DFT results

SeCl2 (C2) by r2SCAN+rVV10 -> formation energy per atom -0.31 eV per atom
monoclinic Sn$_{5}$Zn$_{2}$P$_{4}$Cl$_{4}$ (P2/m) by DFT (r2SCAN) -> formation energy per atom -0.46 eV per atom
orthorhombic PbSr$_{2}$O$_{3}$ (Imm2) by r2SCAN+rVV10 -> formation energy per atom -2.41 eV per atom
BaBi4Te4 (P-3m1) by r2SCAN+rVV10 -> formation energy per atom -0.57 eV per atom
tetragonal Mn$_{2}$TbBaO$_{5}$ (P4/mmm) by DFT (r2SCAN) -> formation energy per atom -2.83 eV per atom
tetragonal AlNaSiS$_{4}$ (I-4) by DFT (r2SCAN) -> formation energy per atom -1.14 eV per atom
trigonal Cd$_{2}$CaP$_{2}$ (P-3m1) by r2SCAN+rVV10 -> formation energy per atom -0.72 eV per atom
rhombohedral MgS (R3m) by DFT (r2SCAN) -> formation energy per atom -1.65 eV per atom [lab value: MgS (Fm-3m): formation enthalpy -346 kJ/mol (298.15 K)]